Computed values

crystal	space group	system	functional	theoretical bandgap [eV]
TaAuCuZn	F-43m	on the lattice of HfAuCuZn	HSEsol	0.0